First-principles data

CH3N(CH3)CH2CHCH2 adsorbed on Ni/Si-terminated NiSi(111); rev-vdW-DF2; shortest bond from adsorbate C to surface Si 1.93 Å; shortest bond from adsorbate N to surface Si 2.15 Å; longest C-C bond length within the adsorbate 1.54 Å; longest C-N bond length within the adsorbate 1.51 Å
Cp adsorbed on Si-terminated CoSi2(111); rev-vdW-DF2; shortest bond from adsorbate C to surface Si 1.97 Å; shortest bond from adsorbate C to surface Co 2.12 Å; longest C-C bond length within the adsorbate 1.50 Å